Simulation summary

HSE06 run on missing O atom with H added, near the boundary of amorphous La2O3 on amorphous SiO2, in the amorphous La2O3, 6.1 Å away from interface 1 (remark: one site in one model; the passivant doesn't stay bonded at the defect; includes a wider rearrangement of the stack; its depth differs with its charge; this method missed its lab check) finished: transition level above valence band of amorphous La2O3 (+3/+1) = 2.93 eV